{"compound": "CsCl-type LaHg", "space_group": "Pm-3m, no. 221", "system": "+3% isotropic strain within the (001) plane", "method": "DFT-r2SCAN", "theoretical energy band gap [eV]": 0.00}
{"compound": "Ba3SrTa2O9", "space_group": "P63/mmc", "method": "HSE06@PBE", "theoretical energy band gap [eV]": 5.68}
{"compound": "PbSnSeTe", "space_group": "P4/mmm, no. 123", "system": "uniaxial [100] strain of +3%, laterally clamped", "method": "DFT-r2SCAN", "theoretical energy band gap [eV]": 0.00}
{"compound": "WMoS4", "system": "two-dimensional structure, under an in-plane biaxial strain of +1.5%", "method": "DFT-HSE06", "IP [eV]": 6.20}
{"compound": "Hg6S5Se", "space_group": "P-4m2, no. 115", "system": "at the lattice parameters of Cd6S5Se", "method": "HSE06+D3(BJ)", "theoretical energy band gap [eV]": 0.34}
{"compound": "tungsten(IV) sulfide", "system": "two-dimensional structure, +2% in-plane uniaxial strain perpendicular to the shortest lattice vector", "method": "MACE-MPA-0+D3(BJ) (machine-learned potential)", "elastic strain energy [meV/atom]": 5.238, "uniaxial stress (tension positive) [N/m]": 2.854}
{"compound": "MgGeO2", "space_group": "Cm", "method": "rev-vdW-DF2", "theoretical energy band gap [eV]": 1.43}
{"compound": "In4AsSb3", "space_group": "P-4m2", "system": "at 1 GPa", "method": "DFT-PBEsol", "theoretical energy band gap [eV]": 0.00}
{"compound": "MgTiO3", "space_group": "I4/mcm", "system": "at 6 GPa", "method": "DFT-PBE", "lattice constant a [Å]": 5.245, "c-axis length [Å]": 7.496, "ρ [g/cm³]": 3.870, "nearest-neighbor distance averaged over all atoms [Å]": 1.981, "smallest first-neighbour distance of oxygen [Å]": 1.874, "maximum first-shell bond length around oxygen [Å]": 1.956, "lab value": "MgTiO3 (geikielite, R-3) at ambient pressure: density = 4.05 g/cm³ (natural mineral, specific gravity)"}
{"compound": "MgCdCu2O4", "space_group": "Pm, no. 6", "system": "ordering with Pm symmetry, 46% of pairs unlike", "method": "DFT-r2SCAN", "net spin moment [μB/atom]": 0.24}
{"compound": "GaBP2", "space_group": "P-4m2, no. 115", "method": "DFT-PBE", "directionally averaged hole effective mass (harmonic mean) [m_0]": 0.241}
{"compound": "HfZr2CN2", "space_group": "P-3m1", "method": "DFT-PBE", "remark": "doubtful: it includes the strain energy of another functional's geometry", "E_f [eV per atom]": -1.49}
{"compound": "Sn2GeSiS8", "space_group": "Pmmm, no. 47", "method": "PBE+D3(BJ)", "density of electronic states g(E) within roughly 0.4 eV on either side of the Fermi level [states/eV per atom]": 0.155}
{"compound": "SbP4TaO10", "space_group": "Pc, no. 7", "system": "-0.5% isotropic strain within the (010) plane", "method": "DFT-PBE", "lattice constant a [Å]": 7.835, "cell parameter along the b axis [Å]": 10.12, "c-axis length [Å]": 6.734, "ρ [g/cm³]": 3.978, "nearest-neighbor distance averaged over all atoms [Å]": 1.676, "smallest first-neighbour distance of oxygen [Å]": 1.584}
{"compound": "Ge7Si", "space_group": "C2/m, no. 12", "method": "PET-OMAD-S (machine-learned potential)", "cell volume per atom [Å³/atom]": 22.4}
{"compound": "RuCo2NiSi8", "space_group": "Cm, no. 8", "system": "+2.25% shear deformation between [001] and [010]", "method": "SevenNet-0 (machine-learned potential)", "remark": "doubtful: it relaxed to a cell whose proportions differ from the given one's by over 8%", "elastic strain energy [meV/atom]": 0.475, "shear stress σs [GPa]": 0.481}